Calculated properties

When Sb substituting for Si at the coincidence interface of tetragonal MoSi$_2$(110) with bilayer graphene (one solute atom per 0.71 nm², matched at 4:13 surface cells, rotated by 13.9°, graphene strained by 2.1% and 1.8%) is calculated with r²SCAN+rVV10 (remark: not checked against measurements; an idealized interface, with no sites tried inside the graphene), the E$_{seg}$^FS, substitutional solute from bulk MoSi$_2$ to the MoSi$_2$ fracture surface (negative = bound) is -2.44 eV. When substitutional Al on an Mo site at the coincidence interface between tetragonal MoSi$_2$(110) and Si-terminated cubic 3C-SiC(111) (one solute atom per 0.71 nm², matched at 4:9 surface cells, rotated by 0.1°, SiC strained by -2% and -2.3%) is calculated with r²SCAN (remark: not checked against measurements; an idealized interface, with no sites tried inside the SiC; includes a transfer of charge that parted faces wouldn't have), the energy change on moving a substitutional solute atom from bulk MoSi$_2$ to the SiC fracture surface is -3.34 eV. When S_Mo at the coincidence interface of tetragonal MoSi$_2$(110) with α-quartz SiO$_2$(0001) terminated by O (one solute atom per 1.59 nm², matched at 9:7 surface cells, rotated by 19°, SiO2 strained by 4.4% and 4%) is calculated with r²SCAN (remark: not checked against measurements; an idealized interface, with no sites tried inside the SiO2; the partner has distorted; the conductor would break within itself first; the fracture surfaces are metastable; the bare oxygen-rich face may have a lower form), the E$_{seg}$^FS, substitutional solute from bulk MoSi$_2$ to the MoSi$_2$ fracture surface (negative = bound) is -7.65 eV. When Cl substituting for Si at the coincidence interface of tetragonal MoSi2(110) with Ru(0001) (one solute atom per 1.24 nm², matched at 7:19 surface cells, rotated by 4.2°, Ru strained by 1.6% and 1.3%) is calculated with r²SCAN (remark: not checked against measurements; an idealized interface, with no sites tried inside the Ru; the conductor would break within itself first), the free-surface segregation energy from a substitutional site in bulk MoSi$_2$, solute on the Ru fracture surface (negative if bound) is -5.29 eV.